Calculations on Rb2Cd2AsBi in #99 with DFT-r2SCAN yield a GH of 12.39 GPa, a modulus of elasticity (Hill average) of 31.43 GPa, a c11 of 50.18 GPa, a c12 of 11.12 GPa, a c13 of 13.38 GPa and a c33 of 31.48 GPa.
With MACE-MPA-0 (machine-learned potential), we obtain for GaNi4Pt4 in #139 a GH of 80.77 GPa, a modulus of elasticity (Hill average) of 215.7 GPa, a c11 of 328.7 GPa, a c12 of 141.3 GPa, a c13 of 181.6 GPa and a c33 of 296.6 GPa.